Computed values

1. Si(100)-(2×1) with H-saturated dimers (1 H on each dimer Si), one impact of a neutral 50 eV Ar atom, incident at 75° from the normal, on a line that passes 1.61 Å from H 1.4 Å above the top and 0.75 Å from H 1.4 Å above the top, slab at 0 K: r²SCAN molecular dynamics (remark: not checked against measurements; one trajectory, not a mean) number of slab bonds broken and not re-formed between the remaining atoms after relaxation 2, number of new bonds in the slab between the atoms that remain, after relaxing 2
2. rearranged form of bare β-Si3N4(0001), one impact of a neutral 25 eV Ar atom, incident along the normal, on a line that passes 1.78 Å from N 0.8 Å below the top and 0.46 Å from Si 1.9 Å below the top, slab at 0 K: r²SCAN molecular dynamics (remark: not checked against measurements; one trajectory, not a mean) number of ruptured substrate bonds in the final configuration 0.00
3. fluorinated m-HfO$_2$($\bar{1}$11) slab with F coverage of 18.3 nm⁻², one impact of a neutral 25 eV He atom, θ = 0°, impact point 0.1 Å from the uppermost Hf atom, impact parameter 0.54 Å to an F at +1.8 Å and 0.10 Å to an Hf at 0 Å relative to the top, T$_s$ = 0 K: r²SCAN molecular dynamics (remark: not checked against measurements; one trajectory, not a mean) number of ruptured substrate bonds in the final configuration 0.00